Calculated properties

PbTeI6 in R3, gap: HSE06, wavelength: 589, thickness: 500 by PBE with spin-orbit coupling, by independent particles and with the shift to HSE06's gap, where absorption reaches 1 per μm (remark: by direct transitions alone, 0.09 eV above the indirect gap) => optical absorption edge (taken at α = 1 μm⁻¹, SOC included) 1.82 eV
alpha-BiB3O6 in C2, gap: HSE06, wavelength: 589, thickness: 500 by PBE with spin-orbit coupling, by independent particles and with the shift to HSE06's gap, where absorption reaches 1 per μm (remark: by direct transitions alone, 0.33 eV above the indirect gap) => optical absorption edge (taken at α = 1 μm⁻¹, SOC included) 5.20 eV